MnBiS2Br [C2/m], (100) surface, 18.7 Å film
functional: r2SCAN meta-GGA
remark: not the ground state
ionization potential: 4.30 eV

(100) Hg2CdSeTe2 surface [Cmc21, No. 36], 6.7 Å thick film
functional: HSE06 hybrid DFT
calculated band gap: 2.13 eV

(100) BiUTe surface [P4/nmm, No. 129], 10.9 Å thick film
functional: PBEsol+D4
density of states within about 0.2 eV of the Fermi level: 2.498 states/eV per atom
spin polarisation near the Fermi level: 95.86 %
largest spin moment on one atom: 2.417 μB

CsO4Br [I41/amd, No. 141], neutral bromine vacancy defect, 24-atom simulation cell
functional: DSH
remark: doubtful: the run may have ended in a false, metastable or unconverged electronic or spin state
net spin moment of the cell: 3 μB
largest spin moment on one atom: 0.563 μB

Au6CuSn12 [R-3], (0001) surface, 7.6 Å film
functional: DFT (PBEsol)
density of states within about 0.2 eV of the Fermi level: 0.439 states/eV per atom

Bi2Zn2Ba [P-3m1, No. 164]
functional: r2SCAN+SOC
remark: doubtful: it includes the strain energy of another functional's geometry
energy of formation: -0.43 eV per atom

HgMnTe2 [R-3m, No. 166]
functional: r2SCAN meta-GGA
density of states within about 0.2 eV of the Fermi level: 0.309 states/eV per atom
mean Fermi velocity: 7.264 10⁵ m/s
spin polarisation near the Fermi level: 54.83 %
largest spin moment on one atom: 3.611 μB

(010) Ga2InSc2N5 surface [C2/m, No. 12], 9.0 Å thick film
functional: r2SCAN meta-GGA
surface energy: 1.00 J/m²

Al4SrBaGe4 [Cmmm, No. 65]
functional: SOGGA11
volume: 24.3 Å³ per atom

(110) Al5Rh4Ta surface [P4/mmm, No. 123], 8.3 Å thick film
functional: HSE06 hybrid DFT
density of states within about 0.2 eV of the Fermi level: 0.390 states/eV per atom

(10-11) Ni9W4 surface [R-3m, No. 166], 3.9 Å thick film
functional: r2SCAN+rVV10
remark: doubtful: it includes the strain energy of another functional's geometry
surface energy: 3.07 J/m²

ZnHg2CdTe4 [P-4m2, No. 115], neutral antisite cadmium on the zinc sublattice, 32-atom supercell, referenced to the pure elements
functional: PET-OMAD-S+D3(BJ) (machine-learned potential)
defect formation energy: 0.05 eV

(010) yttrium orthoniobate surface [P2/c, No. 13], 16.2 Å thick film
functional: r2SCAN+D3(BJ)
electron affinity: 3.77 eV

Rh2Si [Pnma], (100) surface, 8.0 Å film
functional: HSE06 hybrid DFT
density of states within about 0.2 eV of the Fermi level: 0.438 states/eV per atom

famatinite Cu3SbS4 [I-42m, No. 121], silicon dopant on a sulfur site, on 1 of 16 sublattice sites
functional: DFT (PBEsol)
substitution energy: 1.58 eV

In2Ga2Al3Sb7 [P1], neutral Sb-on-Al antisite (site 2 of 3), 28-atom cell, from the pure elements
functional: MACE-MPA-0 (machine-learned potential)
defect formation energy: 1.09 eV